HSE06+D3 run on InAsS in Pnma (remark: relaxed again to a volume 8% smaller than its try's, with a line 80% as strong at 187 cm⁻¹) finished: position of the strongest IR peak (HSE06) = 286 cm⁻¹
HSE06 run on Cu3ScGa2O6 in P-3m1 (remark: with a line 85% as strong at 621 cm⁻¹) finished: position of the strongest IR peak (HSE06) = 394 cm⁻¹
HSE06+D3 run on Bi4MnS7 (bismuth manganese sulfide) in P-3m1 finished: position of the strongest IR peak (HSE06) = 132 cm⁻¹, IR intensity of the strongest mode (HSE06) = 5738 km/mol per formula unit, ΣI_IR/V (all modes, HSE06) = 33.32 km/mol per Å³, HSE06 IR intensity ratio I_max/ΣI = 61 %, highest Γ-point phonon frequency without LO–TO splitting (HSE06) = 292 cm⁻¹
HSE06 run on Sr3Ni2O5 (strontium nickel oxide) in Immm (remark: with a line 87% as strong at 483 cm⁻¹) finished: position of the strongest IR peak (HSE06) = 538 cm⁻¹
HSE06 run on Cu2CdBS3Br in Pmn21 (remark: with a line 85% as strong at 840 cm⁻¹) finished: position of the strongest IR peak (HSE06) = 762 cm⁻¹
HSE06 run on SrCaAgInAs2H2 in Pmna finished: position of the strongest IR peak (HSE06) = 822 cm⁻¹, IR intensity of the strongest mode (HSE06) = 5651 km/mol per formula unit, ΣI_IR/V (all modes, HSE06) = 89.13 km/mol per Å³, HSE06 IR intensity ratio I_max/ΣI = 41 %, highest Γ-point phonon frequency without LO–TO splitting (HSE06) = 948 cm⁻¹
HSE06 run on RaPrCuS3 (radium praseodymium copper sulfide) in Pnma (remark: with a line 92% as strong at 180 cm⁻¹) finished: position of the strongest IR peak (HSE06) = 201 cm⁻¹
HSE06 run on LaSc2AlTe6 in Cmc21 finished: position of the strongest IR peak (HSE06) = 188 cm⁻¹, IR intensity of the strongest mode (HSE06) = 1465 km/mol per formula unit, ΣI_IR/V (all modes, HSE06) = 13.38 km/mol per Å³, HSE06 IR intensity ratio I_max/ΣI = 33 %, highest Γ-point phonon frequency without LO–TO splitting (HSE06) = 288 cm⁻¹